Calculated properties

A Be-on-Mn substitution (Be_Mn) (5-fold site) in Mn3N2 in I4/mmm (1/24 substitution) was studied in BEEF-vdW, where its density of states N(E) averaged over approximately EF ± 0.4 eV equals 0.582 states/eV per atom, its spin polarisation near the Fermi level equals 1.80 %, its net μ_spin per cell equals 3.946 μ_B and its maximum local spin moment equals 2.783 μ_B.

The (001) surface of Sc6FeZn5 in Immm (13.7 Å film) was studied in r²SCAN, where its calculated band gap Eg equals 0.00 eV.